First-principles data

| Compound | Space group | Functional | Remark | ω_max(Γ) [cm-1] |
|---|---|---|---|---|
| Cd₆Au | R-3 | r2SCAN | without LO-TO splitting | 147 |